HISS run on MoCoPt2 (Cmcm) (remark: doubtful) finished: energy relative to the composition-weighted average of MoCo₃ and MoPt₃ in their P63/mmc forms = -267.1 meV/atom